Relaxed structures from a DFT study of Ta on Si's site at the Lomer edge dislocation in Si (Fd-3m)

They can include metastable forms and reference structures, such as a clean host or a free molecule. Learned potentials proposed many of the starting structures, and made any amorphous part.

The defect in the dipole's cell (Si559Ta, net moment 1 μB), relaxed in r2SCAN:
560
Lattice="19.118 -19.3038 -1.9265 19.1181 19.3038 1.9234 0 0 15.3992" pbc="T T T"
Si 12.066 -11.667 -0.072
Si 19.197 -17.246 -0.001
Si 21.216 -15.865 -0.002
Si 17.385 -15.839 0.001
Si 15.896 -11.666 0.008
Si 19.626 -11.738 -0.002
Si 23.47 -11.729 -0.003
Si 13.991 -10.364 -0.035
Si 25.451 -10.363 -0.003
Si 17.786 -10.31 0.002
Si 21.551 -10.343 -0.003
Si 8.276 -6.482 -0.005
Si 12.112 -6.483 -0.006
Si 15.817 -6.326 -0.007
Si 19.532 -6.19 -0.003
Si 23.401 -6.155 -0.005
Si 27.352 -6.023 -0.003
Si 31.275 -6.022 -0.002
Si 10.194 -5.245 -0.003
Si 6.494 -5.03 -0.003
Si 13.894 -5.032 -0.004
Si 17.571 -4.826 -0.004
Si 21.397 -4.799 -0.003
Si 25.294 -4.722 -0.004
Si 33.329 -4.715 -0.006
Si 29.315 -4.56 0.001
Si 9.006 -1.248 0
Si 11.389 -1.248 -0.001
Si 5.413 -0.769 0
Si 14.983 -0.766 -0.003
Si 1.54 -0.709 0.001
Si 18.857 -0.705 -0.005
Si 35.894 -0.655 -0.003
Si 22.73 -0.646 -0.007
Si 26.662 -0.522 0.025
Si 31.906 -0.448 -0.048
Si 18.852 -18.591 1.923
Si 17.579 -14.482 1.924
Si 21.397 -14.494 1.923
Si 19.532 -13.105 1.923
Si 23.398 -13.132 1.922
Si 15.826 -12.99 1.925
Si 14.021 -9.055 1.894
Si 10.198 -9.027 1.916
Si 17.782 -8.979 1.925
Si 21.551 -8.951 1.92
Si 25.45 -8.927 1.922
Si 29.314 -8.918 1.922
Si 8.267 -7.76 1.919
Si 12.123 -7.757 1.92
Si 15.868 -7.654 1.909
Si 19.627 -7.556 1.923
Si 23.47 -7.562 1.919
Si 27.377 -7.474 1.921
Si 10.196 -4.001 1.924
Si 6.587 -3.73 1.924
Si 13.806 -3.73 1.922
Si 17.386 -3.47 1.923
Si 21.223 -3.423 1.918
Si 25.169 -3.332 1.925
Si 33.444 -3.296 1.905
Si 29.318 -3.099 1.928
Si 8.508 -2.484 1.924
Si 11.884 -2.485 1.924
Si 4.991 -2.104 1.925
Si 15.402 -2.103 1.922
Si 19.196 -2.055 1.921
Si 23.068 -2.005 1.918
Si 35.568 -2.009 1.921
Si 27.079 -1.901 1.943
Si 31.543 -1.828 1.898
Si 7.941 1.894 1.924
Si 12.451 1.893 1.924
Si 3.939 2.022 1.925
Si 16.452 2.021 1.924
Si 20.308 2.056 1.924
Si 24.081 2.104 1.937
Si 34.511 2.11 1.926
Si 30.955 2.538 1.933
Si 10.196 3.112 1.924
Si 6.046 3.344 1.924
Si 14.345 3.343 1.924
Si 18.291 3.439 1.924
Si 22.105 3.477 1.926
Si 25.682 3.723 1.935
Si 32.913 3.73 1.926
Si 29.27 4.058 1.904
Si 8.259 7.489 1.924
Si 12.133 7.489 1.923
Si 16.04 7.575 1.923
Si 19.877 7.575 1.927
Si 23.623 7.614 1.915
Si 27.408 7.703 1.895
Si 10.196 8.934 1.923
Si 14.059 8.941 1.923
Si 17.953 8.968 1.926
Si 21.733 8.981 1.92
Si 25.481 8.977 1.907
Si 29.316 8.99 1.917
Si 23.685 12.986 1.918
Si 19.976 13.113 1.922
Si 16.104 13.156 1.922
Si 18.112 14.505 1.922
Si 21.933 14.483 1.921
Si 27.619 2.511 2.041
Si 19.201 -17.247 3.848
Si 21.218 -15.865 3.847
Si 17.391 -15.84 3.848
Si 15.892 -11.677 3.849
Si 19.629 -11.737 3.847
Si 23.471 -11.729 3.847
Si 12.121 -11.558 3.849
Si 25.45 -10.363 3.847
Si 14.042 -10.298 3.849
Si 17.783 -10.316 3.849
Si 21.552 -10.342 3.846
Si 8.278 -6.49 3.849
Si 12.116 -6.485 3.848
Si 15.805 -6.345 3.847
Si 19.531 -6.189 3.845
Si 23.394 -6.163 3.846
Si 27.352 -6.026 3.846
Si 31.276 -6.026 3.848
Si 10.195 -5.25 3.849
Si 6.497 -5.034 3.849
Si 13.895 -5.032 3.848
Si 17.561 -4.839 3.846
Si 21.395 -4.797 3.844
Si 25.287 -4.736 3.846
Si 33.324 -4.707 3.837
Si 29.318 -4.565 3.848
Si 11.387 -1.251 3.849
Si 9.005 -1.25 3.848
Si 5.414 -0.769 3.849
Si 14.976 -0.77 3.848
Si 1.543 -0.71 3.849
Si 18.845 -0.713 3.848
Si 35.904 -0.658 3.847
Si 31.957 -0.522 3.846
Si 7.549 0.542 3.849
Si 12.842 0.541 3.849
Si 3.607 0.667 3.849
Si 16.782 0.666 3.848
Si 20.654 0.71 3.848
Si 34.095 0.774 3.848
Si 30.499 1.263 3.844
Si 10.196 4.575 3.849
Si 6.172 4.743 3.849
Si 14.218 4.743 3.849
Si 18.11 4.811 3.848
Si 33.013 5.032 3.85
Si 8.234 6.039 3.849
Si 12.157 6.04 3.849
Si 16.109 6.172 3.849
Si 31.221 6.47 3.846
Si 21.726 10.32 3.843
Si 25.467 10.274 3.832
Si 14.058 10.378 3.848
Si 17.95 10.362 3.849
Si 19.881 11.745 3.846
Si 23.624 11.669 3.84
Si 12.132 11.831 3.849
Si 16.032 11.752 3.848
Si 22.122 15.838 3.848
Si 18.291 15.875 3.847
Si 20.313 17.249 3.848
Si 22.72 -0.666 3.85
Si 26.657 -0.548 3.856
Si 24.525 0.768 3.853
Si 28.126 1.227 3.889
Si 21.917 4.828 3.852
Si 25.598 5.033 3.851
Si 29.302 5.241 3.859
Si 19.967 6.207 3.852
Si 23.672 6.318 3.85
Si 27.385 6.478 3.851
Si 18.852 -18.591 5.772
Si 17.579 -14.482 5.771
Si 21.397 -14.494 5.772
Si 19.533 -13.105 5.772
Si 23.398 -13.132 5.772
Si 15.826 -12.99 5.772
Si 14.022 -9.054 5.803
Si 10.198 -9.027 5.782
Si 17.784 -8.977 5.771
Si 21.55 -8.952 5.772
Si 25.45 -8.927 5.772
Si 29.315 -8.918 5.772
Si 8.267 -7.76 5.78
Si 12.123 -7.756 5.777
Si 15.869 -7.652 5.788
Si 19.628 -7.553 5.772
Si 23.468 -7.564 5.772
Si 27.378 -7.474 5.772
Si 10.195 -4.002 5.774
Si 6.586 -3.73 5.774
Si 13.804 -3.731 5.774
Si 17.38 -3.474 5.771
Si 21.211 -3.435 5.773
Si 25.155 -3.344 5.772
Si 33.456 -3.322 5.772
Si 29.309 -3.103 5.772
Si 8.507 -2.484 5.773
Si 11.883 -2.486 5.774
Si 4.991 -2.104 5.774
Si 15.398 -2.105 5.773
Si 19.189 -2.062 5.772
Si 23.051 -2.021 5.773
Si 35.569 -2.012 5.772
Si 27.046 -1.9 5.773
Si 31.559 -1.876 5.772
Si 7.941 1.894 5.774
Si 12.45 1.893 5.774
Si 3.941 2.022 5.774
Si 16.449 2.021 5.773
Si 20.305 2.054 5.773
Si 24.099 2.104 5.773
Si 34.519 2.107 5.771
Si 27.612 2.477 5.773
Si 30.999 2.491 5.773
Si 10.195 3.112 5.774
Si 6.047 3.344 5.774
Si 14.343 3.344 5.774
Si 18.288 3.439 5.773
Si 22.11 3.467 5.774
Si 25.694 3.728 5.773
Si 32.923 3.731 5.772
Si 29.299 3.987 5.773
Si 8.259 7.489 5.774
Si 12.131 7.49 5.774
Si 16.036 7.576 5.774
Si 19.869 7.577 5.774
Si 23.606 7.631 5.773
Si 27.372 7.752 5.773
Si 10.195 8.934 5.774
Si 14.058 8.942 5.774
Si 17.947 8.972 5.775
Si 21.718 8.992 5.773
Si 25.452 9.014 5.773
Si 29.309 9.009 5.773
Si 23.691 12.977 5.772
Si 19.978 13.11 5.773
Si 16.1 13.162 5.767
Si 18.113 14.504 5.772
Si 21.937 14.477 5.773
Si 19.197 -17.246 7.697
Si 21.216 -15.865 7.697
Si 17.386 -15.839 7.695
Si 15.896 -11.666 7.688
Si 19.626 -11.737 7.698
Si 23.47 -11.729 7.697
Si 13.992 -10.364 7.732
Si 25.451 -10.363 7.697
Si 17.786 -10.309 7.694
Si 21.551 -10.342 7.698
Si 8.275 -6.482 7.703
Si 12.112 -6.483 7.704
Si 15.817 -6.325 7.705
Si 19.531 -6.19 7.7
Si 23.395 -6.163 7.699
Si 27.352 -6.026 7.698
Si 31.276 -6.025 7.696
Si 10.194 -5.245 7.701
Si 6.494 -5.03 7.701
Si 13.894 -5.031 7.702
Si 17.571 -4.825 7.702
Si 21.395 -4.799 7.702
Si 25.287 -4.736 7.699
Si 33.323 -4.707 7.708
Si 29.318 -4.565 7.696
Si 9.005 -1.249 7.698
Si 11.387 -1.25 7.698
Si 5.414 -0.769 7.699
Si 14.977 -0.769 7.698
Si 1.543 -0.71 7.699
Si 18.845 -0.714 7.697
Si 22.72 -0.665 7.696
Si 35.904 -0.659 7.696
Si 26.657 -0.548 7.689
Si 31.957 -0.522 7.698
Si 7.549 0.542 7.698
Si 12.842 0.542 7.698
Si 3.607 0.667 7.699
Si 16.783 0.667 7.698
Si 20.654 0.71 7.697
Si 24.525 0.768 7.693
Si 34.095 0.774 7.695
Si 28.126 1.227 7.656
Si 30.499 1.264 7.701
Si 10.196 4.575 7.699
Si 6.172 4.743 7.698
Si 14.218 4.743 7.699
Si 18.109 4.811 7.699
Si 21.917 4.828 7.695
Si 25.598 5.033 7.695
Si 33.013 5.032 7.695
Si 29.302 5.242 7.686
Si 8.234 6.04 7.699
Si 12.157 6.04 7.699
Si 16.109 6.172 7.699
Si 19.967 6.207 7.696
Si 23.672 6.318 7.696
Si 27.385 6.478 7.695
Si 31.221 6.47 7.698
Si 21.726 10.321 7.702
Si 25.467 10.274 7.714
Si 14.059 10.378 7.699
Si 17.946 10.368 7.699
Si 19.88 11.746 7.7
Si 23.623 11.669 7.705
Si 12.135 11.829 7.699
Si 16.027 11.761 7.699
Si 22.122 15.838 7.697
Si 18.292 15.874 7.698
Si 20.314 17.249 7.697
Si 12.066 -11.666 7.77
Si 27.619 2.511 9.504
Si 18.848 -18.587 9.622
Si 17.574 -14.483 9.62
Si 21.396 -14.493 9.621
Si 19.53 -13.106 9.622
Si 23.398 -13.132 9.622
Si 15.839 -12.967 9.611
Si 10.191 -9.036 9.633
Si 14.028 -9.045 9.633
Si 17.782 -8.981 9.624
Si 21.551 -8.951 9.624
Si 25.45 -8.927 9.623
Si 29.314 -8.918 9.623
Si 8.266 -7.761 9.627
Si 12.117 -7.763 9.628
Si 15.874 -7.648 9.627
Si 19.626 -7.558 9.624
Si 23.47 -7.562 9.625
Si 27.377 -7.474 9.623
Si 10.195 -3.997 9.625
Si 6.586 -3.726 9.625
Si 13.806 -3.726 9.625
Si 17.39 -3.463 9.626
Si 21.224 -3.423 9.627
Si 25.169 -3.332 9.62
Si 33.444 -3.296 9.64
Si 29.318 -3.099 9.617
Si 8.507 -2.481 9.624
Si 11.884 -2.481 9.625
Si 4.99 -2.102 9.624
Si 15.403 -2.101 9.624
Si 19.199 -2.051 9.627
Si 23.068 -2.005 9.627
Si 35.567 -2.008 9.623
Si 27.079 -1.9 9.603
Si 31.543 -1.828 9.646
Si 7.941 1.895 9.623
Si 12.451 1.894 9.624
Si 3.939 2.022 9.623
Si 16.452 2.022 9.623
Si 20.308 2.056 9.622
Si 24.082 2.104 9.61
Si 34.512 2.11 9.617
Si 30.955 2.539 9.613
Si 10.196 3.112 9.624
Si 6.046 3.344 9.623
Si 14.345 3.344 9.624
Si 18.291 3.439 9.624
Si 22.105 3.476 9.621
Si 25.682 3.723 9.611
Si 32.913 3.73 9.618
Si 29.27 4.059 9.642
Si 8.26 7.489 9.624
Si 12.133 7.489 9.624
Si 16.04 7.575 9.625
Si 19.875 7.577 9.62
Si 23.623 7.614 9.632
Si 10.197 8.934 9.624
Si 14.06 8.941 9.624
Si 17.951 8.972 9.621
Si 21.732 8.981 9.626
Si 25.481 8.977 9.639
Si 29.316 8.99 9.628
Si 23.685 12.986 9.627
Si 19.975 13.113 9.625
Si 16.1 13.162 9.631
Si 18.111 14.506 9.625
Si 21.932 14.484 9.625
Si 27.408 7.703 9.65
Si 28.111 1.316 11.427
Si 19.217 -17.25 11.548
Si 21.228 -15.863 11.547
Si 17.413 -15.84 11.548
Si 15.892 -11.673 11.548
Si 19.626 -11.739 11.548
Si 23.47 -11.729 11.547
Si 12.086 -11.646 11.548
Si 25.45 -10.364 11.547
Si 14.004 -10.349 11.548
Si 17.783 -10.315 11.548
Si 21.551 -10.344 11.548
Si 8.275 -6.482 11.549
Si 12.113 -6.481 11.548
Si 15.817 -6.326 11.548
Si 19.533 -6.19 11.548
Si 23.401 -6.155 11.549
Si 27.352 -6.023 11.547
Si 31.275 -6.022 11.547
Si 10.194 -5.244 11.549
Si 6.494 -5.029 11.549
Si 13.895 -5.031 11.548
Si 17.571 -4.826 11.548
Si 21.397 -4.799 11.549
Si 25.294 -4.723 11.549
Si 29.315 -4.56 11.544
Si 9.006 -1.246 11.548
Si 11.388 -1.246 11.549
Si 5.412 -0.767 11.549
Si 14.983 -0.765 11.549
Si 1.539 -0.707 11.549
Si 35.893 -0.655 11.546
Si 26.663 -0.521 11.52
Si 7.549 0.544 11.549
Si 12.847 0.543 11.549
Si 3.606 0.669 11.549
Si 16.792 0.669 11.548
Si 24.544 0.789 11.535
Si 34.084 0.784 11.543
Si 10.198 4.575 11.549
Si 6.173 4.743 11.548
Si 14.223 4.742 11.549
Si 18.119 4.81 11.55
Si 21.92 4.837 11.543
Si 25.628 5.008 11.549
Si 33.018 5.075 11.512
Si 8.235 6.04 11.549
Si 12.16 6.039 11.549
Si 19.971 6.211 11.543
Si 21.725 10.319 11.55
Si 14.058 10.378 11.549
Si 17.951 10.359 11.549
Si 19.881 11.744 11.549
Si 12.132 11.831 11.549
Si 22.12 15.842 11.549
Si 18.29 15.876 11.55
Si 20.311 17.252 11.548
Si 33.329 -4.715 11.55
Si 18.858 -0.702 11.553
Si 22.73 -0.646 11.553
Si 31.906 -0.448 11.592
Si 20.671 0.72 11.553
Si 30.461 1.407 11.608
Si 16.115 6.17 11.55
Si 23.695 6.294 11.554
Si 31.066 6.291 11.611
Si 27.463 6.382 11.554
Si 25.466 10.272 11.555
Si 23.623 11.668 11.55
Si 16.033 11.75 11.55
Si 29.206 4.875 11.807
Si 18.849 -18.589 13.473
Si 17.574 -14.483 13.476
Si 21.396 -14.493 13.473
Si 19.53 -13.106 13.473
Si 23.398 -13.133 13.472
Si 15.838 -12.967 13.485
Si 10.191 -9.036 13.465
Si 14.028 -9.045 13.463
Si 17.782 -8.98 13.473
Si 21.552 -8.95 13.472
Si 25.451 -8.926 13.472
Si 29.314 -8.918 13.472
Si 8.266 -7.761 13.471
Si 12.117 -7.763 13.469
Si 15.874 -7.648 13.47
Si 19.627 -7.557 13.472
Si 23.471 -7.561 13.472
Si 27.377 -7.473 13.472
Si 10.195 -3.997 13.473
Si 6.586 -3.726 13.473
Si 13.806 -3.727 13.472
Si 17.389 -3.465 13.472
Si 21.222 -3.427 13.472
Si 25.174 -3.317 13.472
Si 33.453 -3.309 13.472
Si 29.314 -3.101 13.472
Si 8.508 -2.48 13.473
Si 11.884 -2.482 13.473
Si 4.989 -2.101 13.474
Si 15.403 -2.102 13.472
Si 19.199 -2.054 13.473
Si 23.061 -2.006 13.472
Si 35.567 -2.007 13.471
Si 27.079 -1.863 13.472
Si 31.545 -1.861 13.472
Si 26.734 1.374 13.473
Si 7.947 1.894 13.474
Si 12.465 1.895 13.474
Si 3.947 2.021 13.474
Si 16.487 2.027 13.473
Si 20.397 2.077 13.474
Si 34.564 2.08 13.471
Si 24.307 2.179 13.473
Ta 28.766 2.83 13.473
Si 31.141 2.803 13.472
Si 10.203 3.113 13.473
Si 6.052 3.344 13.474
Si 14.364 3.344 13.474
Si 18.341 3.44 13.474
Si 22.205 3.521 13.473
Si 26.111 3.773 13.473
Si 33.127 3.843 13.472
Si 8.259 7.488 13.474
Si 12.133 7.489 13.474
Si 16.038 7.575 13.474
Si 19.876 7.571 13.473
Si 23.617 7.614 13.473
Si 27.387 7.677 13.472
Si 10.196 8.933 13.474
Si 14.059 8.942 13.473
Si 17.953 8.967 13.474
Si 21.728 8.98 13.473
Si 25.478 8.974 13.472
Si 29.302 8.97 13.472
Si 23.686 12.986 13.473
Si 19.976 13.112 13.474
Si 16.105 13.156 13.475
Si 18.112 14.505 13.474
Si 21.933 14.483 13.473
Si 29.206 4.875 15.138
Si 30.461 1.407 15.337
Si 31.066 6.291 15.332
Si 7.55 0.543 15.399
Si 12.847 0.542 15.398
Si 3.607 0.667 15.399
Si 16.792 0.668 15.398
Si 20.67 0.718 15.394
Si 24.544 0.789 15.411
Si 34.084 0.783 15.399
Si 10.198 4.575 15.398
Si 6.173 4.743 15.399
Si 14.223 4.742 15.398
Si 18.119 4.81 15.397
Si 21.921 4.837 15.402
Si 25.627 5.008 15.396
Si 33.018 5.075 15.431
Si 8.235 6.039 15.398
Si 12.16 6.039 15.398
Si 16.115 6.17 15.397
Si 19.972 6.21 15.403
Si 23.695 6.295 15.391
Si 27.463 6.382 15.391
Si 21.726 10.319 15.396
Si 25.466 10.272 15.39
Si 14.058 10.379 15.398
Si 17.952 10.358 15.399
Si 16.034 11.749 15.398
Si 19.881 11.744 15.397
Si 23.623 11.667 15.394
Si 12.132 11.832 15.398
Si 22.12 15.842 15.397
Si 18.29 15.877 15.398
Si 20.311 17.253 15.397
Si 28.111 1.315 15.518
